Calculated properties

With HSE06, we obtain for orthorhombic InAl2P2Sb [Imm2] a computed band gap of 1.2 eV.
Calculations on rhombohedral Cd5SSeTe3 [R3m] with MACE-MPA-0 (machine-learned potential) yield a ΔEf of -0.5 eV/atom.
Calculations on tetragonal Al3Au4Zn [P4/mmm] with LDA (remark: doubtful: it includes the strain energy of another functional's geometry) yield a ΔEf of -0.3 eV/atom.
Calculations on tetragonal Mg2HfZn3 [P4/mmm] with PBEsol yield a lowest ω_opt(Γ) (< 0 if imaginary) of 86.79 1/cm.